Computed values

r2SCAN+rVV10 gives UBa2Tl3Te6 (space group C2/m, No. 12) a hole mass (at 19° from the normal to the bc plane) of 0.95 m_e, a hole mass (at 19° from c) of 1.2 m_e and a hole mass (along b) of 1.3 m_e.
r2SCAN+U predicts that Sr2NiF8 (space group C2/m) has a hole mass (along c) of 1.6 m_e.
DFT (r2SCAN) gives K3LiPu2O9 (space group P-3m1) a hole mass (in the ab plane) of 4.4 m_e and a hole mass (along c) of 1.6 m_e.
r2SCAN+rVV10 gives Sr5RhCl5 (space group C2/m) a hole mass (along b) of 0.61 m_e, a hole mass (at 12° from the normal to the ab plane) of 0.86 m_e and a hole mass (at 12° from a) of 2.8 m_e.
r2SCAN+rVV10 predicts that (NH4)2CuBr4·2H2O (space group P42/mnm, No. 136) has a hole mass (in the ab plane) of 1.4 m_e and a hole mass (along c) of 2.5 m_e.
r2SCAN+rVV10 gives C2H4N6O (space group Pnn2, No. 34) a hole mass (along c) of 1.6 m_e, a hole mass (along b) of 4.6 m_e and a hole mass (along a) of 6.3 m_e.
r2SCAN+rVV10 gives C18H22N4O6 (space group P-1, No. 2) a hole mass (along [1−10]) of 12 m_e.
DFT (r2SCAN) predicts that LuSrLiS3 (space group C2/m, No. 12) has a hole mass (at 6° from [101]) of 0.51 m_e, a hole mass (at 21° from c) of 1.7 m_e and a hole mass (along b) of 3.9 m_e.
r2SCAN+U predicts that Fe15O16 (space group P1, No. 1) has a hole mass (at 6° from [11−1]) of 23 m_e.
r2SCAN+rVV10 predicts that C11H9NO4 (space group P-1, No. 2) has a hole mass (at 6° from the normal to the bc plane) of 1.1 m_e, a hole mass (at 5° from c) of 2.0 m_e and a hole mass (at 3° from the normal to the ac plane) of 16 m_e.
r2SCAN+U+rVV10 predicts that NiNaCl4 (space group P-1, No. 2) has a hole mass (at 23° from the normal to the ac plane) of 1.5 m_e, a hole mass (at 29° from the normal to the bc plane) of 3.9 m_e and a hole mass (at 3° from [101]) of 5.0 m_e.
r2SCAN+U+rVV10 predicts that KCd2MnBr8 (space group P-1) has a hole mass (at 23° from [1−1−1]) of 0.79 m_e, a hole mass (at 13° from [1−11]) of 4.4 m_e and a hole mass (at 6° from [110]) of 7.1 m_e.
r2SCAN+U gives Mo2ScCaO8 (space group I-4, No. 82) a hole mass (along c) of 27 m_e.
r2SCAN+U gives Cr2DyNdO8 (space group F222, No. 22) a hole mass (along a) of 3.6 m_e, a hole mass (along b) of 15 m_e and a hole mass (along c) of 16 m_e.
r2SCAN+rVV10 predicts that (NH4)2PO3F·H2O (space group P21/c, No. 14) has a hole mass (at 2° from a) of 26 m_e.
r2SCAN+rVV10 gives C18H15BrNO3P (space group P-1, No. 2) a hole mass (at 20° from the normal to the bc plane) of 19 m_e.
DFT (r2SCAN) gives OsLi5O5 (space group C2/m, No. 12) a hole mass (at 4° from the normal to the ab plane) of 4.2 m_e, a hole mass (at 4° from a) of 7.0 m_e and a hole mass (along b) of 8.4 m_e.
r2SCAN+rVV10 gives ScCsTeSe (space group R3m, No. 160) a hole mass (in the ab plane) of 0.40 m_e.
DFT (r2SCAN) predicts that BiBO3 (space group P21/c, No. 14) has a hole mass (at 32° from the normal to the ab plane) of 0.72 m_e, a hole mass (at 32° from a) of 1.5 m_e and a hole mass (along b) of 2.2 m_e.
DFT (r2SCAN) predicts that MgBa2B2S6 (space group R-3m, No. 166) has a hole mass (in the ab plane) of 0.42 m_e and a hole mass (along c) of 2.7 m_e.
r2SCAN+rVV10 gives CuMnP2S6 (space group C2) a hole mass (along b) of 1.3 m_e, a hole mass (at 20° from the normal to the bc plane) of 2.9 m_e and a hole mass (at 13° from [10−1]) of 4.5 m_e.
DFT (r2SCAN) gives Ca4CN4 (space group Pnma, No. 62) a hole mass (along b) of 1.5 m_e and a hole mass (along c) of 39 m_e.
r2SCAN+rVV10 gives C14H18N4O3 (space group P-1, No. 2) a hole mass (at 16° from b) of 4.7 m_e and a hole mass (at 14° from [101]) of 17 m_e.
DFT (r2SCAN) gives RbGeON (space group Pca21, No. 29) a hole mass (along a) of 1.9 m_e, a hole mass (along c) of 4.5 m_e and a hole mass (along b) of 22 m_e.
r2SCAN+rVV10 predicts that PuYRbBr6 (space group P-31c, No. 163) has a hole mass (in the ab plane) of 38 m_e.
r2SCAN+rVV10 predicts that SnZrTe4 (space group Cmc21, No. 36) has a hole mass (along c) of 0.23 m_e, a hole mass (along b) of 0.72 m_e and a hole mass (along a) of 0.93 m_e.
DFT (r2SCAN) predicts that IrPuSrO6 (space group P-31c, No. 163) has a hole mass (in the ab plane) of 3.9 m_e and a hole mass (along c) of 5.9 m_e.
DFT (r2SCAN) predicts that Ga3Fr (space group I-4m2, No. 119) has a hole mass (in the ab plane) of 0.19 m_e and a hole mass (along c) of 0.77 m_e.
r2SCAN+rVV10 predicts that C22H32N4O4 (space group P-1) has a hole mass (at 2° from a) of 4.5 m_e and a hole mass (at 10° from the normal to the ac plane) of 32 m_e.
r2SCAN+rVV10 gives C5H6O2S3Se (space group P21/c, No. 14) a hole mass (along b) of 9.9 m_e and a hole mass (along c) of 43 m_e.
r2SCAN+rVV10 predicts that Tl2NaKCl4 (space group P2/m, No. 10) has a hole mass (normal to the ab plane) of 0.75 m_e, a hole mass (along b) of 2.9 m_e and a hole mass (along a) of 3.0 m_e.
r2SCAN+rVV10 gives TaSrTlS4 (space group P21/m, No. 11) a hole mass (along b) of 0.54 m_e, a hole mass (along [10−1]) of 3.3 m_e and a hole mass (at 13° from [101]) of 8.3 m_e.